First-principles data

[RPBE on r2SCAN geometries] MoN in Pnma, Ge migration by the vacancy mechanism, on Mo's site, paired with a vacancy of Mo, axes b < c < a (remark: the same calculation in r2SCAN missed its lab check; the perfect host can distort, which makes this less sure; a structure wasn't relaxed in its final electronic state): diffusion activation energy at constant vacancy concentration = 1.81 eV
[DFT-r2SCAN] TaN (tantalum mononitride) in P-62m, vacancy-mediated migration of Y, substitutional on the Ta site, paired with V_Ta (remark: this method missed its lab check; may not be converged with the cell's size): diffusion activation energy at constant vacancy concentration = 3.95 eV
[optB86b-vdW on r2SCAN geometries] Ni2Si (dinickel silicide) in Pnma, vacancy-mediated migration of Sn, Ni-substitutional, in a pair with V_Ni, axes chosen so that c > a > b (remark: the same calculation in r2SCAN missed its lab check; an upper bound): diffusion activation energy at constant vacancy concentration = 0.85 eV
[optB86b-vdW on r2SCAN geometries] Mo3Si (trimolybdenum silicide) in Pm-3n, vacancy-mediated migration of Li, substitutional on the Mo site, paired with V_Mo (remark: the same calculation in r2SCAN missed its lab check): diffusion activation energy at constant vacancy concentration = 2.11 eV
[RPBE on r2SCAN geometries] Ta2N (ditantalum nitride) in P-31m, vacancy-mediated migration of Rh, substitutional on the Ta site, paired with V_Ta (remark: the same calculation in r2SCAN missed its lab check): diffusion activation energy at constant vacancy concentration = 2.72 eV
[optB86b-vdW on r2SCAN geometries] TaC (tantalum monocarbide) in Fm-3m, vacancy-mediated migration of La, substitutional on the Ta site, paired with V_Ta (remark: the same calculation in r2SCAN missed its lab check): diffusion activation energy at constant vacancy concentration = 5.02 eV
[PBEsol on r2SCAN geometries] ZrB2 (zirconium diboride) in P6/mmm, vacancy-mediated migration of Bi, substitutional on the Zr site, paired with V_Zr (remark: the same calculation in r2SCAN missed its lab check; may not be converged with the cell's size; an upper bound): diffusion activation energy at constant vacancy concentration = 4.98 eV
[PBEsol on r2SCAN geometries] Ni3Si (trinickel silicide) in Pm-3m, vacancy-mediated migration of Ga, substitutional on the Ni site, paired with V_Ni (remark: the same calculation in r2SCAN missed its lab check; an upper bound): diffusion activation energy at constant vacancy concentration = 0.87 eV
[optB86b-vdW on r2SCAN geometries] RhSi (rhodium silicide) in Pnma, vacancy-mediated migration of Pt, Rh-substitutional, in a pair with V_Rh, axes chosen so that c > a > b (remark: the same calculation in r2SCAN missed its lab check): diffusion activation energy at constant vacancy concentration = 2.68 eV
[optB86b-vdW on r2SCAN geometries] RuTi in Pm-3m, vacancy-mediated migration of Sc, substitutional on the Ti site, paired with V_Ti (remark: the same calculation in r2SCAN missed its lab check; an upper bound): diffusion activation energy at constant vacancy concentration = 2.62 eV
[optB86b-vdW on r2SCAN geometries] W2C (tungsten semicarbide) in P-31m, vacancy-mediated migration of Be, substitutional on the W site, paired with V_W (remark: the same calculation in r2SCAN missed its lab check): diffusion activation energy at constant vacancy concentration = 2.30 eV
[optB86b-vdW on r2SCAN geometries] RuSi (ruthenium monosilicide) in Pm-3m, vacancy-mediated migration of Os, starting from Os_Si + V_Si, lowest-energy pair with Os moved to the Ru site (remark: the same calculation in r2SCAN missed its lab check; may not be converged with the cell's size): diffusion activation energy at constant vacancy concentration = 1.12 eV